Computed values

Calculations on Mn substituting for Ir in EuIrAl4Si2 in P4/mmm (1 in 4) with r2SCAN yield a spin polarisation near the Fermi level of 42.57 % and a maximum site-projected spin moment of 6.820 μ_B.

Calculations on CaCo₂NSi₂ (100) in I4/mmm, #139 (3.7 Å film) with r2SCAN (remark: doubtful) yield a spin polarisation near the Fermi level of -14.91 %.

Calculations on BiF₆Ni in R-3, #148 with r2SCAN (remark: doubtful) yield a spin polarisation near the Fermi level of -26.32 %.

With rVV10, we obtain for a two-dimensional (2D) nanosheet of SSe₃SnV in Pm, #6 (2 layers) (remark: doubtful) a spin polarisation near the Fermi level of 49.69 %.

With r2SCAN, we obtain for a neutral Vac_Nb center (site 2 of 2) in Nb₂S₈VW in Pmm2, #25 (24-atom cell) (remark: doubtful: the cell, or its vacuum, may be too small for this result) a spin polarisation near the Fermi level of -17.89 %.

With r2SCAN, we obtain for a Eu_Sr center in ordered Sr₀.₅Ca₀.₅N₂ in C2, #5 (1 in 4) a spin polarisation near the Fermi level of 1.19 %, a net spin magnetisation per cell of 6.194 μ_B and a maximum site-projected spin moment of 6.529 μ_B.

With r2SCAN, we obtain for AuMnZn₂ (100) in I-4m2, #119 (6.0 Å film) (remark: doubtful) a spin polarisation near the Fermi level of -11.58 %.

Calculations on a neutral V_Ga center in Co₂GaHf in P6₃/mmc, #194 (32-atom cell) with r2SCAN yield a spin polarisation near the Fermi level of -33.80 % and a maximum site-projected spin moment of 1.367 μ_B.

Calculations on the (110) surface of SrMoF6 in I4/m (8.7 Å film) with AM05 yield a spin polarisation near the Fermi level of 100 % and a maximum site-projected spin moment of 1.543 μ_B.

With r2SCAN, we obtain for a (10-10)-oriented film of Cu₃Ga₂Pd₄ (about 7 Å thick (on the ordered crystal's own axes), with Mn for the outermost Cu) (remark: doubtful) a spin polarisation near the Fermi level of -0.09 %.

With LDA, we obtain for the (101) surface of CrNi5 in P4/mmm (9.5 Å film) (remark: doubtful) a spin polarisation near the Fermi level of -45.94 %.

Calculations on an As_Pt center in L12 Ni₃Pt in Pm-3m, #221 (1 in 8) with PBEsol (remark: doubtful: the average over energy may be far from the value at the Fermi level itself, and can even change the other way) yield a spin polarisation near the Fermi level of -44.14 %.

With r2SCAN, we obtain for Ga₃MnY₂ (10-10) in P6₃/mmc, #194 (4.8 Å film) a spin polarisation near the Fermi level of 18.96 % and a maximum site-projected spin moment of 3.902 μ_B.

Calculations on an Ag_Si center in Co₃Si in P6₃/mmc, #194 (1 in 6) with HSE06 yield a spin polarisation near the Fermi level of -18.99 %, a net spin magnetisation per cell of 31.21 μ_B and a maximum site-projected spin moment of 1.976 μ_B.

With r2SCAN, we obtain for a Mn_Mo center in cubic BaMoO₃ (1 in 8) (remark: doubtful) a spin polarisation near the Fermi level of -2.65 %.

Calculations on W substituting for Mo in Y2Mo2O7 in Fd-3m (1 in 8) with r2SCAN (remark: doubtful) yield a spin polarisation near the Fermi level of 99.96 % and a net spin magnetisation per cell of 16 μ_B.